Formula  Case  Theory  Remark  Result
Re adatom on a free-standing 1H-MoSe₂ monolayer with a V_Se2 column vacancy (top and bottom Se of the same column missing)  -  RPBE on r²SCAN+rVV10 geometries  not checked against measurements; leaving the opening costs more  through-sheet diffusion barrier from where the atom lands 1.34 eV; energy barrier for passing through the monolayer from its lowest-energy site 1.39 eV
aqueous cleavage of the Si-O bond of Si(OH)3-OH by water (helped by NH4⁺)  3 extra explicit H2O, [etchant] = 1 M, associative pathway  r²SCAN-D4/SMD//B3LYP-D4  this method missed its lab check  free energy of the pre-reaction complex with respect to the isolated reactants at 25 °C 12.4 kJ/mol; ΔG(separated reactants → intermediate adduct) at 25 °C 75.7 kJ/mol; ΔG(separated reactants → product complex) at 25 °C 13.8 kJ/mol